Simulation summary

| compound | symmetry | system | theory | result | experiment |
|---|---|---|---|---|---|
| Pb<sub>4</sub>S<sub>2</sub>SeTe | R3m, No. 160 | ε<sub>biaxial</sub> = -2%, strain plane (0001) | DFT-PBE | lattice constant a 4.293 Å; unit-cell edge length c 43.77 Å | - |
| MoSSe | P-3m1, No. 164 | point defect P<sub>S</sub>, 1/8 substitution | PBE+D3(BJ) | lattice constant a 3.220 Å; unit-cell edge length c 12.23 Å; ⟨d<sub>NN</sub>⟩ (dopant site, 3-fold coordination) 2.409 Å; change in cell volume per atom -0.794 % | - |
| LaTi<sub>2</sub>BiO<sub>6</sub> (lanthanum titanium bismuth oxide) | R32, No. 155 | point defect N<sub>O</sub> (3-fold site), 1/18 substitution | DFT-r2SCAN | lattice constant a 5.686 Å; unit-cell edge length c 13.21 Å; ⟨d<sub>NN</sub>⟩ (dopant site, 2-fold coordination) 1.950 Å; change in cell volume per atom 0.100 % | - |
| NbRu2Al | Fm-3m | Zn substituting for Al, 1 in 8 | DFT-r2SCAN | lattice constant a 6.155 Å; ⟨d<sub>NN</sub>⟩ (dopant site, 8-fold coordination) 2.687 Å; change in cell volume per atom -0.024 % | - |
| ordered Cd<sub>0.5</sub>Zn<sub>0.5</sub>O | P3m1, No. 156 | point defect Sn<sub>Cd</sub> (site 2 of 3), 1/12 substitution | DFT-PBE | lattice constant a 3.438 Å; unit-cell edge length c 17.08 Å; ⟨d<sub>NN</sub>⟩ (dopant site, 4-fold coordination) 2.102 Å; change in cell volume per atom 0.455 % | - |
| VCoB2 | I-4m2 | - | DFT-PBEsol | lattice constant a 2.956 Å; unit-cell edge length c 15.07 Å; density 6.633 g cm⁻³; avg. NN distance r<sub>NN</sub> 1.958 Å; shortest interatomic distance 1.796 Å | - |
| HfZrTi<sub>2</sub>N<sub>4</sub> (hafnium zirconium titanium nitride) | Cmmm, No. 65 | point defect Pb<sub>Hf</sub>, 1/4 substitution | DFT-PBE | lattice constant a 6.357 Å; lattice constant b 8.916 Å; unit-cell edge length c 3.169 Å; ⟨d<sub>NN</sub>⟩ (dopant site, 6-fold coordination) 2.349 Å; change in cell volume per atom 3.073 % | - |
| Sr<sub>2</sub>PdO<sub>3</sub> (strontium palladium oxide) | - | film, in (001) orientation,, thickness: approx. 13 Å | DFT-PBEsol | lattice constant a 3.507 Å; lattice constant b 3.983 Å; avg. NN distance r<sub>NN</sub> 2.168 Å; thickness between the outermost atoms 10.42 Å | - |
| Cs<sub>4</sub>LiFeBr<sub>8</sub> (cesium lithium iron bromide) | P4/mmm, No. 123 | - | DFT-PBEsol | lattice constant a 7.972 Å; unit-cell edge length c 9.382 Å | - |
| InAl<sub>3</sub>C<sub>3</sub> (indium aluminum carbide) | P-6m2, No. 187 | point defect Tl<sub>In</sub>, 1/4 substitution | DFT (LDA) | lattice constant a 3.376 Å; unit-cell edge length c 9.387 Å; ⟨d<sub>NN</sub>⟩ (dopant site, 2-fold coordination) 2.106 Å; change in cell volume per atom 0.297 % | - |
| HfZr2Ti2N5 | R3m | S substituting for N (next to 3 Hf and 3 Ti), 6.67% S | DFT-PBEsol | lattice constant a 3.159 Å; unit-cell edge length c 38.56 Å; ⟨d<sub>NN</sub>⟩ (dopant site, 6-fold coordination) 2.438 Å; change in cell volume per atom 3.452 % | - |
| HfO2 | Pca21 | - | DFT-PBE | lattice constant a 5.268 Å; lattice constant b 5.048 Å; unit-cell edge length c 5.079 Å | - |
| SnSi<sub>4</sub>C<sub>3</sub>Ge<sub>2</sub> | P3m1, No. 156 | - | DFT-PBEsol | lattice constant a 3.465 Å; unit-cell edge length c 14.72 Å | - |
| CuPt-ordered InAlP2 | R3m | - | DFT-PBE | lattice constant a 4.047 Å; unit-cell edge length c 19.86 Å; density 3.604 g cm⁻³; avg. NN distance r<sub>NN</sub> 2.428 Å; shortest interatomic distance 2.372 Å | - |
| rock-salt YN | - | - | DFT-PBE | lattice constant a 4.906 Å; density 5.790 g cm⁻³; avg. NN distance r<sub>NN</sub> 2.453 Å; shortest interatomic distance 2.453 Å | a = 4.877 Å (NaCl type, 296 K), density 5.89 g/cm³ (X-ray density) |
| GaAl<sub>2</sub>N<sub>3</sub> (gallium aluminum nitride) | P3m1, No. 156 | point defect As<sub>N</sub> (next to 4 Al), 1/12 substitution | DFT-PBEsol | lattice constant a 3.200 Å; unit-cell edge length c 7.830 Å; ⟨d<sub>NN</sub>⟩ (dopant site, 4-fold coordination) 2.228 Å; change in cell volume per atom 7.370 % | - |